[r2SCAN+U] MnAl2(PO4)2(OH)2·8H2O [P-1]: mean local plus induced spin moment per Mn atom = 5 μ_B
[r²SCAN] YMg4Pd15 [P4/mmm]: number of 4d electrons per yttrium atom in filled states = 2.0, centre of gravity of the occupied Y 4d states with respect to the Fermi energy = -2.84 eV, number of 4d electrons per palladium atom in filled states = 9.4, centre of gravity of the occupied Pd 4d states with respect to the Fermi energy = -2.55 eV
[r²SCAN] NiRuZnAl [F-43m]: imaginary part of the interband dielectric function at 3 eV = 11, imaginary part of the interband dielectric function at 5 eV = 4.3
[r²SCAN] Ba2PdTiO6 [Fm-3m]: formation energy per atom = -2.50 eV per atom
[r²SCAN] Sc4PtCu2Zn [R-3m]: cell volume per atom = 17.5 A^3/atom
[r2SCAN+rVV10] CrSnSe4 [C2/m]: Cr 3d partial density of states at the Fermi level per eV per Cr atom = 0.35, Sn 5s partial density of states at the Fermi level per eV per Sn atom = 0.007, Sn 5p partial density of states at the Fermi level per eV per Sn atom = 0.053, Se 4p partial density of states at the Fermi level per eV per Se atom = 0.65
[r²SCAN] La7RuPt4 [Cm]: second-order elastic constant C46 = 1.7 GPa
[r2SCAN+U] NbV3(PO4)6 [P1]: me* = 27.00 m₀